bond scission in Ta(CH3)(NH)Cl* to give Ta(CH3)Cl* and NH* on the N-terminated ε-TaN(10-11) slab was studied in rev-vdW-DF2 (remark: this method puts whole depositions too far uphill), where its energy of reaction with all species adsorbed separately equals 0.45 eV.
The reaction B-O + H2S → B-SH + H-O of one molecule with one B-O bond in borophosphosilicate glass with three B and two P to 14 Si (modelled as Si28B6P4O75) (at one 1.37 Å bond picked for a low transition state, with the attacked B bonded to 3 O, and the leaving O to 1 B and 1 Si at an angle of 118° to the bond) was studied in PBE0-D3(BJ) on r2SCAN+rVV10 geometries (remark: the same calculation in r2SCAN+rVV10 missed its lab check on reaction energies; the glass is a bond-switching model; the attacked bond doesn't fully break), where its overall reaction energy from the free gas molecule and guest-free glass to the product (negative if downhill) equals 0.69 eV.